Calculated properties

When Ta-site W (W_Ta) in cubic ZnRhFeTa (F4̄3m, cubic) (1 in 8) is calculated with PBEsol, the density of states within about 0.4 eV of the Fermi level is 0.450 states/eV per atom.

When Ir-site Ni (Ni_Ir) in trigonal Al₄CuAg₂Ir (P3m1, trigonal) (1 in 4) is calculated with vdW-DF (remark: doubtful: it includes the strain energy of another functional's geometry), the substitution energy is 0.85 eV.

When hexagonal Ta₄SrO₁₁ (P6₃22, hexagonal) is calculated with HSE06, the calculated widest gap near the Fermi level is 5.113 eV and the calculated gap between filled and empty levels is 5.113 eV.

When monoclinic ScCa₂SbO₆ (010) (P2₁/c, monoclinic) (11.3 Å film) is calculated with HISS+SOC, the electron affinity is 2.93 eV.